With TASK on r2SCAN geometries, we obtain for α-Ga2O3 (R-3c) with Ce on 1.56% of the Ga sites (6.5×10²⁰ cm⁻³) (periodic array of neutral dopants, at the undoped r2SCAN lattice, no spin-orbit coupling) (remark: not checked against measurements; dopant states pin the Fermi level, so the carrier count is an estimate) a mean energy of the second-lowest majority-spin Ce f level in the conduction band (above the valence band edge) of 6.05 eV, a bottom of the second-lowest majority-spin Ce f level in the conduction band (above the valence band edge) of 5.86 eV, a top of the second-lowest majority-spin Ce f level in the conduction band (above the valence band edge) of 6.21 eV, a filling of the second-lowest majority-spin Ce f level in the conduction band of 0.0 % and a share on Ce of the second-lowest majority-spin Ce f level in the conduction band of 90 %.